Simulation summary

1. TaCu<sub>3</sub>Zn<sub>2</sub> [#123], Ti atom occupying a Ta lattice site, 1 of 4 replaced: r2SCAN+SOC electronic DOS in a window of about ±0.4 eV centered on the Fermi energy 0.435 states/eV per atom
2. CoPd<sub>5</sub>HfGe<sub>4</sub> [#38]: r2SCAN electronic DOS in a window of about ±0.4 eV centered on the Fermi energy 0.426 states/eV per atom
3. IrGe<sub>4</sub> [#152]: HSE06 electronic DOS in a window of about ±0.4 eV centered on the Fermi energy 0.179 states/eV per atom
4. La<sub>2</sub>Rh<sub>3</sub>ZnP<sub>4</sub> [#115], neutral vacancy on the P sublattice (site 2 of 3), periodic cell with 30 atoms: HSE06 electronic DOS in a window of about ±0.4 eV centered on the Fermi energy 0.305 states/eV per atom
5. HfNbSeTe<sub>3</sub> [#6], neutral vacancy on the Nb sublattice, periodic cell with 24 atoms: r2SCAN+D3(BJ) electronic DOS in a window of about ±0.4 eV centered on the Fermi energy 0.439 states/eV per atom
6. Y<sub>6</sub>P<sub>5</sub>As [#12]: PBEsol electronic DOS in a window of about ±0.4 eV centered on the Fermi energy 0.133 states/eV per atom, G<sub>VRH</sub> 60.43 GPa, E<sub>VRH</sub> 148.2 GPa, Poisson's ratio (Voigt–Reuss–Hill average) 0.226, longitudinal wave velocity of the polycrystalline aggregate 6.000 km s⁻¹, aggregate shear-wave velocity V<sub>S</sub> 3.570 km s⁻¹
7. Nb<sub>5</sub>Sn [#12], Sb atom occupying a Sn lattice site, 1 of 4 replaced: PBEsol electronic DOS in a window of about ±0.4 eV centered on the Fermi energy 0.856 states/eV per atom
8. Nb<sub>2</sub>Pd [#129], Ta atom occupying a Nb lattice site (next to 13 Nb and 1 Pd), 1 of 16 replaced: HISS electronic DOS in a window of about ±0.4 eV centered on the Fermi energy 0.612 states/eV per atom